Relaxed structures from a DFT study of F in place of O at the 180° domain wall on (21-30) in wurtzite ZnO

They can include metastable forms and reference structures, such as a clean host or a free molecule. Learned potentials proposed many of the starting structures, and made any amorphous part.

The defect with the wall at one place (FO107Zn108, charge +1), relaxed in r2SCAN+rVV10:
216
Lattice="10.3901 0 0 0 8.5351 0 -0.0003 3.0373 28.6637" pbc="T T T"
O 2.835 0.24 0.386
O 8.032 0.242 0.39
Zn 4.862 0.256 0.41
Zn 10.058 0.256 0.412
Zn 2.268 2.048 0.765
Zn 7.459 2.048 0.771
O 0.241 2.066 0.755
O 5.432 2.067 0.754
O 2.833 5.735 1.458
Zn 4.857 5.741 1.484
O 8.029 5.737 1.462
Zn 10.053 5.742 1.485
O 0.261 7.564 1.796
Zn 2.234 7.558 1.791
O 5.455 7.564 1.796
Zn 7.428 7.558 1.793
O 2.857 2.684 2.503
Zn 4.828 2.686 2.506
O 8.053 2.685 2.506
Zn 10.023 2.685 2.506
O 0.261 4.51 2.857
Zn 2.232 4.512 2.853
O 5.455 4.51 2.857
Zn 7.427 4.512 2.854
O 2.855 8.173 3.552
Zn 4.825 8.177 3.563
O 8.051 8.173 3.553
Zn 10.02 8.177 3.563
O 0.259 1.466 3.912
Zn 2.23 1.462 3.915
O 5.454 1.466 3.912
Zn 7.425 1.463 3.917
O 2.857 5.121 4.612
Zn 4.826 5.122 4.62
O 8.052 5.122 4.613
Zn 10.022 5.122 4.62
O 0.26 6.95 4.959
Zn 2.232 6.951 4.958
O 5.454 6.951 4.96
Zn 7.427 6.951 4.959
O 2.857 2.073 5.673
Zn 4.829 2.073 5.675
O 8.052 2.073 5.673
Zn 10.025 2.073 5.674
O 0.259 3.902 6.02
Zn 2.229 3.902 6.013
O 5.454 3.902 6.02
Zn 7.424 3.902 6.013
O 2.856 7.557 6.721
Zn 4.827 7.561 6.717
O 8.052 7.557 6.721
Zn 10.022 7.561 6.717
O 0.258 0.85 7.079
Zn 2.228 0.847 7.071
Zn 7.423 0.847 7.07
O 5.453 0.85 7.08
O 2.858 4.514 7.776
Zn 4.829 4.512 7.779
O 8.053 4.515 7.775
Zn 10.025 4.512 7.779
O 0.26 6.339 8.127
Zn 2.231 6.338 8.128
O 5.454 6.339 8.128
Zn 7.425 6.338 8.127
O 2.857 1.459 8.838
Zn 4.83 1.466 8.841
O 8.054 1.46 8.836
Zn 10.026 1.466 8.84
Zn 7.455 3.282 9.147
O 0.237 3.287 9.171
Zn 2.262 3.282 9.151
O 5.431 3.287 9.172
O 2.835 6.956 9.881
Zn 4.862 6.976 9.865
O 8.031 6.958 9.878
Zn 10.058 6.976 9.863
O 0.24 8.782 10.242
Zn 2.267 8.767 10.226
O 5.432 8.782 10.244
Zn 7.459 8.768 10.22
Zn 0.272 3.909 11.022
O 2.302 3.893 11.027
Zn 5.467 3.91 11.022
O 7.497 3.893 11.022
Zn 2.874 5.7 11.379
O 4.902 5.721 11.386
Zn 8.067 5.7 11.374
O 10.097 5.72 11.383
Zn 0.283 9.397 12.094
O 2.31 9.386 12.1
Zn 5.478 9.397 12.097
O 7.505 9.388 12.092
Zn 2.915 2.672 12.405
O 4.888 2.685 12.434
Zn 8.109 2.673 12.399
O 10.083 2.683 12.435
Zn 0.331 6.338 13.107
O 2.301 6.338 13.142
Zn 5.524 6.343 13.112
O 7.495 6.338 13.135
Zn 2.928 8.165 13.471
O 4.899 8.166 13.498
Zn 8.12 8.164 13.459
O 10.093 8.16 13.492
Zn 0.347 3.296 14.171
O 2.314 3.289 14.195
Zn 5.54 3.297 14.175
O 7.509 3.291 14.188
Zn 2.948 5.114 14.524
O 4.916 5.123 14.545
Zn 8.14 5.115 14.518
O 10.111 5.122 14.545
Zn 0.356 8.78 15.214
Zn 5.553 8.784 15.231
O 7.523 8.777 15.245
O 2.322 8.773 15.262
Zn 2.954 2.071 15.581
O 4.925 2.074 15.6
Zn 8.147 2.071 15.569
O 10.122 2.069 15.599
Zn 0.379 5.734 16.268
O 2.343 5.73 16.309
Zn 5.562 5.732 16.28
O 7.534 5.731 16.298
Zn 2.985 7.553 16.635
Zn 8.153 7.556 16.623
O 4.949 7.562 16.66
O 10.129 7.554 16.662
Zn 0.37 2.696 17.325
Zn 5.574 2.682 17.338
O 2.338 2.683 17.367
O 7.547 2.68 17.353
Zn 2.994 4.507 17.688
O 4.957 4.513 17.711
Zn 8.157 4.509 17.681
O 10.135 4.531 17.708
Zn 0.445 8.295 18.277
O 2.363 8.165 18.427
Zn 5.576 8.184 18.397
O 7.571 8.175 18.409
Zn 2.997 10.013 18.766
O 4.962 10.005 18.769
Zn 8.167 10.016 18.762
O 10.146 10.018 18.781
Zn 0.45 4.958 19.437
O 2.369 5.131 19.471
Zn 5.577 5.106 19.465
O 7.573 5.11 19.467
Zn 3.019 6.952 19.824
O 4.992 6.954 19.827
Zn 7.985 6.95 19.826
F 10.16 6.961 19.828
Zn 0.394 10.611 20.547
O 2.358 10.611 20.526
Zn 5.583 10.608 20.533
O 7.556 10.604 20.527
Zn 3.001 3.9 20.892
O 4.964 3.904 20.879
Zn 8.166 3.894 20.897
O 10.143 3.914 20.889
O 2.362 7.555 21.573
Zn 5.572 7.566 21.614
O 7.567 7.558 21.594
Zn 0.446 7.621 21.773
Zn 2.993 9.401 21.946
O 4.957 9.392 21.939
O 10.134 9.398 21.935
Zn 8.156 9.402 21.958
O 2.349 4.509 22.632
O 7.539 4.506 22.638
Zn 0.385 4.504 22.668
Zn 5.568 4.505 22.659
Zn 2.986 6.327 23.013
O 4.949 6.339 22.994
Zn 8.152 6.326 23.024
O 10.127 6.33 22.991
Zn 0.359 10.012 23.738
O 2.328 9.989 23.687
Zn 5.556 9.998 23.727
O 7.529 9.993 23.704
O 4.925 3.291 24.045
O 10.118 3.298 24.047
Zn 2.958 3.283 24.058
Zn 8.147 3.289 24.067
O 2.317 6.94 24.74
Zn 0.35 6.941 24.794
O 7.519 6.942 24.756
Zn 5.548 6.951 24.779
Zn 2.945 8.767 25.115
O 4.913 8.774 25.105
Zn 8.141 8.768 25.125
O 10.112 8.771 25.1
Zn 0.335 3.897 25.839
O 2.305 3.897 25.794
Zn 5.526 3.9 25.832
O 7.498 3.899 25.803
Zn 2.929 5.72 26.179
O 4.899 5.727 26.158
Zn 8.12 5.719 26.191
O 10.092 5.722 26.164
Zn 0.32 9.388 26.896
O 2.292 9.376 26.856
Zn 5.514 9.39 26.895
O 7.487 9.377 26.864
Zn 2.884 11.199 27.195
O 4.91 11.211 27.201
Zn 8.075 11.201 27.201
O 10.103 11.208 27.201
O 2.305 6.34 27.906
O 7.499 6.341 27.915
Zn 0.276 6.362 27.926
Zn 5.469 6.361 27.922
Zn 2.871 8.152 28.27
O 4.9 8.169 28.271
Zn 8.064 8.152 28.276
O 10.094 8.169 28.271

The defect with the wall at one place (FO107Zn108, charge +1), relaxed in r2SCAN+rVV10:
216
Lattice="10.3901 0 0 0 8.5351 0 -0.0003 3.0373 28.6637" pbc="T T T"
O 2.888 0.242 0.39
O 8.083 0.241 0.395
Zn 4.917 0.255 0.389
Zn 10.112 0.254 0.389
Zn 2.317 2.049 0.741
Zn 7.511 2.049 0.747
O 0.288 2.064 0.75
O 5.482 2.066 0.753
O 2.881 5.737 1.46
Zn 4.908 5.742 1.463
O 8.076 5.734 1.467
Zn 10.103 5.742 1.461
O 0.303 7.564 1.801
Zn 2.277 7.557 1.767
O 5.498 7.565 1.801
Zn 7.471 7.556 1.773
O 2.892 2.685 2.502
Zn 4.863 2.688 2.479
O 8.086 2.686 2.509
Zn 10.056 2.684 2.475
Zn 2.268 4.511 2.826
Zn 7.459 4.513 2.838
O 0.295 4.506 2.858
O 5.488 4.512 2.864
Zn 4.85 8.178 3.542
Zn 10.043 8.177 3.539
O 2.88 8.174 3.554
O 8.075 8.172 3.562
O 0.279 1.468 3.912
Zn 2.25 1.462 3.885
O 5.473 1.47 3.912
Zn 7.442 1.461 3.891
O 2.868 5.124 4.612
Zn 4.838 5.131 4.598
O 8.068 5.12 4.629
Zn 10.035 5.127 4.581
Zn 2.245 6.954 4.936
Zn 7.437 6.953 4.949
O 0.27 6.951 4.967
O 5.466 6.956 4.967
Zn 4.829 2.078 5.648
Zn 10.014 2.08 5.637
O 2.858 2.078 5.665
O 8.049 2.077 5.676
O 0.263 3.901 6.028
Zn 2.24 3.903 5.991
O 5.443 3.908 6.027
Zn 7.407 3.9 6.002
O 2.846 7.562 6.72
Zn 4.819 7.564 6.706
O 8.054 7.565 6.734
Zn 10.022 7.578 6.693
Zn 2.236 0.856 7.049
O 0.258 0.877 7.075
O 5.436 0.86 7.078
Zn 7.4 0.855 7.056
Zn 9.948 4.642 7.644
O 2.824 4.522 7.777
Zn 4.82 4.531 7.764
O 8.03 4.513 7.793
O 0.247 6.364 8.148
Zn 2.227 6.362 8.129
O 5.432 6.352 8.136
Zn 7.397 6.36 8.133
Zn 9.946 1.307 8.806
O 2.823 1.458 8.835
Zn 4.819 1.452 8.832
O 8.026 1.478 8.838
F 0.235 3.305 9.194
Zn 2.413 3.297 9.193
O 5.403 3.301 9.194
Zn 7.377 3.299 9.191
O 2.837 6.951 9.895
Zn 4.811 6.955 9.901
O 8.036 6.958 9.894
Zn 10.001 6.957 9.914
O 5.431 8.786 10.247
O 0.25 8.795 10.256
Zn 2.228 8.776 10.264
Zn 7.394 8.782 10.26
O 8.031 3.903 10.941
O 2.827 3.905 10.961
Zn 4.823 3.913 10.981
Zn 9.947 3.967 11.139
O 0.258 5.744 11.304
Zn 2.236 5.748 11.325
O 5.436 5.74 11.307
Zn 7.4 5.749 11.313
O 2.853 9.388 12.006
Zn 4.824 9.388 12.026
O 8.044 9.391 12
Zn 10.008 9.386 12.035
O 0.264 2.677 12.359
Zn 2.24 2.674 12.391
O 5.443 2.686 12.362
Zn 7.407 2.675 12.38
O 2.862 6.34 13.071
Zn 4.835 6.345 13.094
O 8.063 6.336 13.056
Zn 10.032 6.359 13.105
O 0.273 8.179 13.415
Zn 2.244 8.171 13.434
O 5.465 8.173 13.413
Zn 7.432 8.166 13.425
O 2.87 3.289 14.125
Zn 4.841 3.297 14.146
O 8.072 3.287 14.108
Zn 10.04 3.288 14.161
O 0.277 5.117 14.468
Zn 2.248 5.116 14.493
O 5.476 5.121 14.473
Zn 7.444 5.114 14.483
O 2.89 8.781 15.171
Zn 4.862 8.781 15.199
O 8.083 8.78 15.163
Zn 10.053 8.778 15.205
O 0.295 2.067 15.532
O 5.488 2.073 15.526
Zn 7.458 2.068 15.547
Zn 2.267 2.067 15.558
O 2.898 5.725 16.232
O 8.093 5.724 16.225
Zn 4.872 5.735 16.262
Zn 10.066 5.733 16.263
Zn 2.31 7.549 16.569
Zn 7.502 7.548 16.563
O 0.282 7.552 16.568
O 5.476 7.556 16.568
O 2.886 2.69 17.283
Zn 4.915 2.706 17.289
O 8.08 2.688 17.274
Zn 10.108 2.707 17.293
O 0.29 4.514 17.638
Zn 2.32 4.5 17.644
O 5.485 4.514 17.639
Zn 7.513 4.5 17.639
Zn 0.323 8.173 18.442
O 2.35 8.162 18.422
Zn 5.519 8.173 18.441
O 7.546 8.16 18.417
Zn 2.922 9.968 18.802
O 4.949 9.984 18.785
Zn 8.113 9.968 18.797
O 10.141 9.983 18.786
Zn 0.327 5.125 19.516
O 2.351 5.122 19.494
Zn 5.524 5.124 19.515
O 7.548 5.12 19.49
Zn 2.953 6.942 19.825
O 4.926 6.947 19.826
Zn 8.147 6.942 19.822
O 10.12 6.947 19.827
Zn 0.357 10.603 20.537
O 2.328 10.604 20.537
Zn 5.553 10.604 20.537
O 7.524 10.604 20.534
Zn 2.954 3.896 20.886
O 4.925 3.893 20.888
Zn 8.149 3.896 20.884
O 10.12 3.892 20.888
Zn 0.36 7.56 21.594
O 2.329 7.558 21.584
Zn 5.555 7.56 21.594
O 7.525 7.557 21.583
Zn 2.956 9.382 21.948
O 4.926 9.385 21.943
Zn 8.15 9.382 21.947
O 10.121 9.384 21.943
O 2.328 4.506 22.644
O 7.524 4.505 22.643
Zn 0.358 4.505 22.65
Zn 5.554 4.506 22.651
Zn 2.953 6.335 22.99
O 4.925 6.334 22.99
Zn 8.148 6.335 22.99
O 10.12 6.334 22.99
Zn 0.355 9.991 23.705
O 2.327 9.993 23.704
Zn 5.551 9.992 23.705
O 7.523 9.992 23.704
Zn 2.956 3.286 24.044
Zn 8.151 3.286 24.045
O 4.926 3.286 24.05
O 10.121 3.285 24.05
Zn 0.358 6.944 24.748
Zn 5.553 6.945 24.748
O 2.328 6.942 24.752
O 7.524 6.941 24.752
Zn 2.957 8.766 25.101
O 4.927 8.769 25.11
Zn 8.152 8.767 25.102
O 10.122 8.768 25.11
Zn 0.356 3.895 25.81
O 2.327 3.899 25.806
Zn 5.551 3.895 25.81
O 7.522 3.899 25.807
Zn 2.955 5.723 26.158
O 4.926 5.722 26.159
Zn 8.15 5.723 26.16
O 10.12 5.722 26.158
Zn 0.354 9.384 26.871
O 2.327 9.38 26.867
Zn 5.55 9.384 26.871
O 7.523 9.379 26.869
Zn 2.925 11.202 27.179
O 4.95 11.206 27.202
Zn 8.118 11.203 27.182
O 10.143 11.205 27.202
O 2.349 6.344 27.909
O 7.546 6.342 27.912
Zn 0.323 6.358 27.894
Zn 5.519 6.358 27.895
Zn 2.922 8.153 28.251
O 4.949 8.165 28.274
Zn 8.114 8.153 28.256
O 10.141 8.165 28.273

The defect with the wall at one place (FO107Zn108, charge +1), relaxed in r2SCAN+rVV10:
216
Lattice="10.3901 0 0 0 8.5351 0 -0.0003 3.0373 28.6637" pbc="T T T"
O 2.855 0.243 0.388
O 8.051 0.243 0.389
Zn 4.883 0.252 0.397
Zn 10.079 0.252 0.397
O 0.259 2.062 0.752
Zn 2.286 2.05 0.756
O 5.453 2.062 0.752
Zn 7.481 2.05 0.756
O 2.855 5.737 1.461
Zn 4.881 5.738 1.471
O 8.051 5.737 1.461
Zn 10.077 5.738 1.471
O 0.281 7.561 1.794
Zn 2.254 7.558 1.781
O 5.475 7.562 1.793
Zn 7.449 7.557 1.78
O 2.877 2.684 2.504
Zn 4.848 2.683 2.493
O 8.072 2.684 2.503
Zn 10.043 2.683 2.493
Zn 2.252 4.511 2.842
Zn 7.447 4.511 2.841
O 0.281 4.506 2.856
O 5.475 4.507 2.855
Zn 4.844 8.175 3.549
Zn 10.04 8.174 3.549
O 2.875 8.173 3.554
O 8.07 8.173 3.552
O 0.278 1.464 3.911
Zn 2.248 1.462 3.904
O 5.472 1.465 3.911
Zn 7.443 1.462 3.902
O 2.875 5.121 4.613
Zn 4.844 5.121 4.606
O 8.07 5.121 4.611
Zn 10.04 5.12 4.606
Zn 2.25 6.95 4.948
Zn 7.444 6.95 4.944
O 0.278 6.948 4.958
O 5.472 6.95 4.958
O 2.873 2.072 5.674
Zn 4.845 2.072 5.662
O 8.069 2.072 5.67
Zn 10.041 2.07 5.662
O 0.276 3.899 6.019
Zn 2.245 3.901 6.002
O 5.47 3.902 6.019
Zn 7.44 3.9 5.998
O 2.87 7.556 6.723
Zn 4.841 7.563 6.703
O 8.068 7.557 6.718
Zn 10.038 7.56 6.702
O 0.273 0.848 7.082
Zn 2.243 0.846 7.06
Zn 7.436 0.846 7.055
O 5.467 0.851 7.08
O 2.871 4.515 7.776
Zn 4.842 4.513 7.766
O 8.068 4.515 7.771
Zn 10.039 4.509 7.766
O 0.276 6.336 8.126
Zn 2.248 6.339 8.123
O 5.465 6.34 8.126
Zn 7.434 6.336 8.108
O 2.869 1.455 8.841
Zn 4.843 1.467 8.831
O 8.069 1.459 8.831
Zn 10.04 1.467 8.83
Zn 2.278 3.28 9.139
Zn 7.465 3.28 9.13
O 0.252 3.288 9.172
O 5.442 3.289 9.17
Zn 10.056 6.982 9.837
O 2.85 6.955 9.888
Zn 4.879 6.985 9.853
O 8.04 6.957 9.871
Zn 2.28 8.767 10.223
O 5.448 8.789 10.246
Zn 7.472 8.77 10.208
O 0.247 8.781 10.251
Zn 0.299 3.92 11.007
O 2.323 3.893 11.027
Zn 5.488 3.912 11.013
O 7.518 3.893 11.014
Zn 2.92 5.691 11.373
O 4.939 5.729 11.384
Zn 8.067 5.702 11.357
O 10.102 5.722 11.387
Zn 0.291 9.418 12.085
O 2.316 9.391 12.104
Zn 5.509 9.4 12.096
O 7.539 9.386 12.086
Zn 2.952 2.67 12.395
O 4.92 2.69 12.434
Zn 8.118 2.676 12.39
O 10.098 2.713 12.436
Zn 0.416 6.478 12.978
O 2.332 6.337 13.144
O 7.536 6.347 13.129
Zn 5.541 6.361 13.11
Zn 2.964 8.184 13.482
O 4.93 8.177 13.499
Zn 8.135 8.184 13.481
O 10.115 8.188 13.512
Zn 0.425 3.145 14.164
O 2.345 3.304 14.19
Zn 5.552 3.284 14.189
O 7.545 3.283 14.185
Zn 2.994 5.123 14.543
O 4.967 5.131 14.546
Zn 7.961 5.121 14.543
F 10.136 5.136 14.546
O 2.338 8.782 15.25
Zn 0.376 8.785 15.274
Zn 5.564 8.782 15.261
O 7.536 8.775 15.251
Zn 2.979 2.073 15.61
O 4.944 2.078 15.601
Zn 8.145 2.067 15.614
O 10.124 2.088 15.61
O 2.347 5.729 16.293
Zn 5.556 5.738 16.332
O 7.552 5.73 16.312
Zn 0.431 5.792 16.488
Zn 2.979 7.574 16.667
O 4.943 7.564 16.662
Zn 8.143 7.573 16.678
O 10.121 7.569 16.658
Zn 0.373 2.676 17.389
O 2.338 2.681 17.355
Zn 5.557 2.678 17.38
O 7.529 2.678 17.361
Zn 2.976 4.5 17.731
O 4.94 4.512 17.714
Zn 8.142 4.499 17.741
O 10.118 4.503 17.711
O 2.323 8.163 18.409
Zn 5.552 8.171 18.445
O 7.524 8.167 18.423
Zn 0.355 8.185 18.455
Zn 2.952 9.992 18.785
O 4.922 9.998 18.769
Zn 8.14 9.997 18.793
O 10.113 10.004 18.771
Zn 0.349 5.112 19.513
O 2.317 5.117 19.46
Zn 5.547 5.121 19.498
O 7.519 5.118 19.476
Zn 2.944 6.945 19.839
O 4.914 6.947 19.825
Zn 8.139 6.947 19.848
O 10.112 6.943 19.819
O 2.313 10.602 20.525
O 7.507 10.604 20.533
Zn 0.344 10.601 20.556
Zn 5.535 10.604 20.55
Zn 2.938 3.897 20.891
O 4.908 3.898 20.878
Zn 8.129 3.895 20.902
O 10.101 3.892 20.884
Zn 0.337 7.553 21.603
O 2.308 7.554 21.58
Zn 5.531 7.556 21.603
O 7.503 7.555 21.587
O 4.903 9.383 21.938
O 10.098 9.379 21.938
Zn 2.932 9.383 21.951
Zn 8.126 9.383 21.956
O 2.304 4.507 22.634
O 7.497 4.508 22.642
Zn 0.333 4.505 22.66
Zn 5.526 4.507 22.655
Zn 2.929 6.335 23.003
O 4.899 6.334 22.992
Zn 8.123 6.335 23.008
O 10.095 6.332 22.991
Zn 0.328 9.989 23.714
O 2.3 9.991 23.697
Zn 5.522 9.992 23.714
O 7.495 9.992 23.702
O 4.896 3.286 24.045
O 10.092 3.284 24.046
Zn 2.927 3.285 24.05
Zn 8.122 3.285 24.055
Zn 0.328 6.944 24.761
O 2.298 6.941 24.75
Zn 5.522 6.945 24.762
O 7.493 6.942 24.755
Zn 2.926 8.767 25.11
O 4.895 8.769 25.107
Zn 8.121 8.767 25.113
O 10.09 8.768 25.107
Zn 0.322 3.894 25.819
O 2.294 3.898 25.8
Zn 5.517 3.895 25.817
O 7.488 3.899 25.804
Zn 2.921 5.722 26.17
O 4.892 5.721 26.159
Zn 8.116 5.722 26.172
O 10.087 5.72 26.158
Zn 0.32 9.384 26.881
O 2.293 9.379 26.865
Zn 5.514 9.384 26.881
O 7.487 9.38 26.867
Zn 2.886 11.203 27.188
O 4.912 11.205 27.198
Zn 8.081 11.203 27.19
O 10.107 11.204 27.198
O 2.314 6.343 27.91
O 7.509 6.343 27.911
Zn 0.286 6.355 27.907
Zn 5.481 6.355 27.907
Zn 2.884 8.154 28.263
O 4.911 8.163 28.27
Zn 8.079 8.154 28.264
O 10.107 8.162 28.27

The defect with the wall at one place (FO107Zn108, charge +1), relaxed in r2SCAN+rVV10:
216
Lattice="10.3901 0 0 0 8.5351 0 -0.0003 3.0373 28.6637" pbc="T T T"
O 2.863 0.241 0.389
O 8.059 0.242 0.39
Zn 4.891 0.252 0.398
Zn 10.087 0.252 0.399
O 0.267 2.062 0.749
O 5.46 2.062 0.749
Zn 2.294 2.049 0.754
Zn 7.488 2.049 0.754
O 2.862 5.735 1.462
Zn 4.888 5.738 1.472
O 8.058 5.735 1.462
Zn 10.084 5.737 1.472
O 0.288 7.561 1.794
Zn 2.261 7.556 1.78
O 5.482 7.561 1.794
Zn 7.455 7.556 1.779
O 2.883 2.684 2.501
Zn 4.853 2.684 2.489
O 8.079 2.684 2.5
Zn 10.049 2.683 2.489
Zn 2.258 4.51 2.844
Zn 7.453 4.51 2.842
O 0.287 4.506 2.857
O 5.481 4.506 2.857
Zn 4.849 8.172 3.55
Zn 10.045 8.172 3.549
O 2.88 8.17 3.553
O 8.075 8.171 3.551
O 0.283 1.462 3.904
Zn 2.253 1.46 3.898
O 5.477 1.463 3.905
Zn 7.447 1.46 3.895
O 2.879 5.119 4.615
Zn 4.849 5.12 4.607
O 8.075 5.119 4.612
Zn 10.044 5.119 4.607
Zn 2.254 6.948 4.948
Zn 7.448 6.948 4.944
O 0.282 6.947 4.959
O 5.476 6.948 4.96
O 2.877 2.071 5.667
Zn 4.848 2.07 5.653
O 8.073 2.072 5.662
Zn 10.044 2.068 5.653
O 0.28 3.895 6.018
Zn 2.251 3.898 6.007
O 5.474 3.897 6.019
Zn 7.445 3.898 6.002
O 2.876 7.555 6.725
Zn 4.848 7.557 6.71
O 8.071 7.556 6.719
Zn 10.042 7.555 6.707
Zn 7.44 0.849 7.047
O 0.277 0.848 7.072
Zn 2.247 0.848 7.053
O 5.471 0.851 7.071
O 2.871 4.505 7.782
Zn 4.841 4.51 7.761
O 8.069 4.508 7.775
Zn 10.039 4.508 7.758
O 0.277 6.333 8.128
Zn 2.247 6.333 8.111
O 5.465 6.336 8.133
Zn 7.434 6.332 8.1
O 2.869 1.458 8.832
Zn 4.84 1.46 8.818
O 8.069 1.463 8.821
Zn 10.039 1.459 8.816
O 0.275 3.286 9.184
Zn 2.247 3.283 9.175
O 5.466 3.287 9.182
Zn 7.435 3.284 9.16
O 2.867 6.944 9.898
O 8.068 6.948 9.878
Zn 4.842 6.956 9.881
Zn 10.037 6.955 9.865
O 0.242 8.774 10.234
Zn 2.271 8.768 10.204
O 5.443 8.775 10.225
Zn 7.465 8.769 10.185
O 2.859 3.898 10.937
Zn 4.888 3.927 10.912
O 8.036 3.908 10.923
Zn 10.055 3.93 10.896
Zn 7.471 5.722 11.248
O 0.25 5.731 11.291
Zn 2.296 5.703 11.267
O 5.45 5.74 11.298
Zn 0.272 9.422 12.063
O 2.299 9.383 12.091
Zn 5.488 9.397 12.07
O 7.52 9.382 12.067
Zn 2.915 2.645 12.431
O 4.935 2.677 12.443
Zn 8.057 2.66 12.418
O 10.095 2.701 12.445
Zn 0.332 6.487 13.046
O 7.564 6.345 13.129
Zn 5.498 6.363 13.139
O 2.308 6.339 13.156
Zn 2.94 8.171 13.47
O 4.91 8.178 13.489
Zn 8.105 8.186 13.471
O 10.087 8.212 13.516
Zn 0.407 3.142 14.158
O 2.328 3.305 14.194
Zn 5.53 3.284 14.185
O 7.525 3.285 14.194
Zn 2.971 5.131 14.532
O 4.946 5.131 14.549
Zn 7.941 5.125 14.54
F 10.123 5.138 14.554
O 2.326 8.786 15.244
O 7.517 8.78 15.247
Zn 0.364 8.798 15.277
Zn 5.545 8.788 15.252
Zn 2.966 2.072 15.617
O 4.929 2.081 15.606
Zn 8.133 2.066 15.62
O 10.111 2.098 15.618
O 2.339 5.729 16.296
Zn 5.542 5.74 16.336
O 7.537 5.731 16.313
Zn 0.426 5.8 16.505
Zn 2.968 7.577 16.661
O 4.932 7.568 16.658
Zn 8.129 7.575 16.67
O 10.109 7.574 16.656
Zn 0.364 2.682 17.395
O 2.329 2.683 17.36
Zn 5.549 2.679 17.382
O 7.521 2.68 17.366
Zn 2.97 4.502 17.734
O 4.933 4.513 17.718
Zn 8.132 4.502 17.742
O 10.109 4.508 17.718
O 2.316 8.165 18.406
Zn 5.546 8.173 18.441
O 7.519 8.168 18.421
Zn 0.348 8.189 18.455
Zn 2.947 9.993 18.787
O 4.916 9.998 18.773
Zn 8.134 9.998 18.795
O 10.108 10.006 18.776
Zn 0.346 5.115 19.52
O 2.314 5.119 19.464
Zn 5.544 5.123 19.501
O 7.516 5.12 19.48
Zn 2.942 6.949 19.837
O 4.912 6.95 19.824
Zn 8.136 6.95 19.847
O 10.11 6.947 19.821
O 2.313 10.604 20.528
O 7.506 10.605 20.536
Zn 0.343 10.604 20.559
Zn 5.534 10.606 20.552
Zn 2.939 3.898 20.893
O 4.909 3.9 20.881
Zn 8.129 3.896 20.904
O 10.101 3.894 20.889
Zn 0.34 7.556 21.604
O 2.311 7.556 21.58
Zn 5.533 7.558 21.602
O 7.505 7.557 21.588
O 4.907 9.385 21.941
O 10.101 9.381 21.942
Zn 2.936 9.384 21.953
Zn 8.129 9.384 21.958
O 2.309 4.508 22.636
O 7.502 4.509 22.645
Zn 0.338 4.506 22.663
Zn 5.531 4.508 22.657
Zn 2.935 6.336 23.002
O 4.905 6.336 22.992
Zn 8.129 6.336 23.007
O 10.1 6.334 22.992
Zn 0.335 9.991 23.717
O 2.307 9.992 23.7
Zn 5.53 9.993 23.716
O 7.502 9.993 23.704
O 4.904 3.287 24.047
O 10.099 3.284 24.049
Zn 2.935 3.286 24.051
Zn 8.129 3.286 24.057
Zn 0.337 6.945 24.762
O 2.307 6.942 24.75
Zn 5.532 6.946 24.761
O 7.502 6.943 24.755
Zn 2.935 8.768 25.111
O 4.904 8.77 25.109
Zn 8.13 8.768 25.114
O 10.099 8.769 25.109
Zn 0.332 3.895 25.821
O 2.304 3.899 25.801
Zn 5.527 3.896 25.819
O 7.498 3.899 25.805
Zn 2.931 5.723 26.169
O 4.901 5.722 26.157
Zn 8.126 5.722 26.172
O 10.097 5.721 26.158
Zn 0.33 9.384 26.883
O 2.303 9.379 26.866
Zn 5.524 9.385 26.882
O 7.497 9.38 26.868
Zn 2.897 11.203 27.189
O 4.922 11.206 27.198
Zn 8.092 11.203 27.191
O 10.117 11.205 27.199
O 2.324 6.343 27.909
O 7.518 6.344 27.91
Zn 0.296 6.356 27.906
Zn 5.49 6.357 27.906
Zn 2.893 8.153 28.264
O 4.921 8.164 28.271
Zn 8.088 8.153 28.264
O 10.116 8.163 28.271
